Computed values

When the reaction N-H* + Ti(C5Me5)(OMe)3 → N-Ti(C5Me5)(OMe)2* + MeOH (first ligand exchange) on β-Si₃N₄(0001) with NH₂ at 6.0 × 10¹⁴ cm⁻² and NH at 6.0 × 10¹⁴ cm⁻² (lateral cell size 1.50 nm²) is calculated with r2SCAN+rVV10, the change in outward dipole moment per cell from the pre-reaction to the post-reaction surface (any gaseous product removed) is 0.20 e Å.

We ran r2SCAN+rVV10 on the etch step (*Ge)2(*GeCl)SiCl + Cl2(g) → (*Ge)2SiCl2 + *GeCl2 (Cl2 breaking the Si-Ge dimer bond) on Cl-covered Si₀.₅Ge₀.₅(100) surface (2×1, 1 Cl on each dimer atom) (at the Si atom initially bonded to one Cl (2.04 Å) and three Ge (2.38, 2.39, 2.46 Å), 2.46 Å bond cleaved, 1.22 nm² surface cell) (remark: one random arrangement of the alloy) and found that its change in outward dipole moment per cell after the reaction step and removal of any gaseous product, relative to the surface before the step is 0.01 e Å.

When the etch step (*Si)2SiF2 + Cl2(g) → (*Si)SiClF2 + *SiCl (Cl2 breaking the Si-Si back bond; once the site has reacted with 1 F2) on Si(100)-2×1 with the dangling bond of every dimer atom saturated by one F (1.18 nm² slab model) is calculated with r2SCAN+rVV10, the change Δp in the outward component of the cell's electric dipole moment from the starting surface to the activated complex is -0.20 e Å.

We ran r2SCAN+rVV10 on the etch step (*O)3Si(NH2) + HCl(g) → (*O)3SiCl + NH3(g) (HCl replacing NH2) on α-cristobalite SiO₂(101) with a surface NH₂ density of 4.9 nm⁻² (1.63 nm² slab model) (remark: the saddle covers only a later part of the step; the surface is metastable, as it has a lower form) and found that its change Δp in the outward component of the cell's electric dipole moment from the starting surface to the activated complex is -0.41 e Å.

When the etch step *Al + *OH + HF(g) + HF(g) → *Al-F + HF(g) + H2O(g) (HF turning OH into H2O, with a second HF as the proton's relay) on hydroxylated α-Al₂O₃(11̄02) with surface densities of 4.1 nm⁻² terminal OH and 4.1 nm⁻² bridging OH (1.22 nm² slab model) is calculated with r2SCAN+rVV10 (remark: the saddle covers only a later part of the step), the change Δp in the outward component of the cell's electric dipole moment from the starting surface to the activated complex is -0.17 e Å.